{"compound": "hexagonal Ti₃Co₂Ga₃", "space_group": "P6̄2m, no. 189", "method": "MACE-MPA-0 (machine-learned potential)", "K_0 [GPa]": 144}
{"compound": "brookite (TiO₂)", "system": "uniaxial strain ∥ [001]: +1.6%", "method": "GFN1-xTB (tight binding)", "computed E_g^dir [eV]": 2.131, "experimental value": "unstrained TiO2 (brookite, Pbca): band gap = 3.2 eV (approximate)"}
{"compound": "trigonal W₂CrSe₄Te₂", "space_group": "P3m1, no. 156", "method": "vdW-DF3-opt2", "remark": "not the ground state; doubtful", "cell volume per atom [Å3/atom]": 22.2}
{"compound": "W4Mo", "space_group": "C2/m", "method": "r2SCAN", "density of electronic states g(E) within roughly 0.2 eV on either side of the Fermi level [states/eV per atom]": 0.422, "orientationally averaged unscreened plasma frequency [eV]": 7.575, "(ρλ)_avg over directions [10⁻¹⁶ Ω m²]": 8.209}